Simulation summary

Crystal; Symmetry; Case; Theory; Remark; Result
ordered In0.75Ga0.25Se; -; nanosheet, +2.4% uniaxial strain in its plane, at right angles to a shortest lattice vector; GGA-PBE; -; "energy relative to the unstrained structure 2.717 meV per atom; uniaxial stress (tension positive) 1.169 N/m"
intermetallic Fe4Ni; Fmmm, #69; -1% biaxial strain in the (001) plane; EAM (force field); -; "energy relative to the unstrained structure 2.360 meV per atom; average of the two in-plane principal stresses (tension taken as positive) -3.311 GPa"
wurtzite CdS; P63mc; +1.2% uniaxial strain along [0001]; PBE+D3; -; "energy relative to the unstrained structure 0.622 meV per atom; longitudinal stress in uniaxial tension (+) or compression (−) 0.778 GPa"
wurtzite AlN; P63mc; +1.5% shear strain between [0001] and [1-100]; MACE-MPA-0 (machine-learned potential); -; "energy relative to the unstrained structure 0.757 meV per atom; τ 1.522 GPa"
moly disulfide (MoS2); -; nanosheet, +0.5% biaxial strain in its plane; rev-vdW-DF2; -; "energy relative to the unstrained structure 0.788 meV per atom; avg. in-plane σ2D (tension > 0) 0.858 N/m"
HfTiGe2; Pmma; +1.5% biaxial strain in the (001) plane, other dimensions held; MACE-MPA-0 (machine-learned potential); -; "energy relative to the unstrained structure 8.484 meV per atom; average of the two in-plane principal stresses (tension taken as positive) 4.890 GPa"
1T-hafnium(IV) selenide; -; +1.5% shear strain between [11-20] and [0001]; PBE+D3(BJ); -; "energy relative to the unstrained structure 0.242 meV per atom; τ 0.214 GPa"
Ba2PbGeF12; C2/m; -4.5% uniaxial strain along [010]; GGA-PBEsol; -; "energy relative to the unstrained structure 5.629 meV per atom; longitudinal stress in uniaxial tension (+) or compression (−) -2.282 GPa"
GaAlN2; P3m1; +4.5% biaxial strain in the (0001) plane, other dimensions held; PBE+D3(BJ); doubtful: it includes the strain energy of another functional's geometry; energy relative to the unstrained structure 53.80 meV per atom
PbSrTi2O6 (lead strontium titanium oxide); Fm-3m, #225; +1% uniaxial strain along [001]; PET-MAD-S 1.6+D3(BJ) (machine-learned potential); -; "energy relative to the unstrained structure 0.962 meV per atom; longitudinal stress in uniaxial tension (+) or compression (−) 2.546 GPa"
TaNb2C3; P-6m2; +1.2% biaxial strain in the (0001) plane; PET-MAD-S 1.6 (machine-learned potential); -; "energy relative to the unstrained structure 6.834 meV per atom; average of the two in-plane principal stresses (tension taken as positive) 6.685 GPa"
intermetallic CoFe; P-3m1, #164; -0.5% biaxial strain in the (10-10) plane; EAM (force field); -; "energy relative to the unstrained structure 0.350 meV per atom; average of the two in-plane principal stresses (tension taken as positive) -1.101 GPa"
MoSTe; R3m, #160; -3% biaxial strain in the (0001) plane; PBE+rVV10L; -; "energy relative to the unstrained structure 25.59 meV per atom; average of the two in-plane principal stresses (tension taken as positive) -6.621 GPa"
intermetallic PtCu3; C2/m, #12; +2.25% shear strain between [100] and [010]; PET-MAD-S 1.6 (machine-learned potential); -; "energy relative to the unstrained structure 1.105 meV per atom; τ 1.321 GPa"
HfSi3O8; C2, #5; -1.6% uniaxial strain along [001]; GGA-PBE; -; "energy relative to the unstrained structure 0.737 meV per atom; longitudinal stress in uniaxial tension (+) or compression (−) -0.534 GPa"
chalcopyrite zinc germanium diarsenide; -; -1.5% biaxial strain in the (110) plane; PBE+D3(BJ); -; "energy relative to the unstrained structure 4.358 meV per atom; average of the two in-plane principal stresses (tension taken as positive) -2.071 GPa"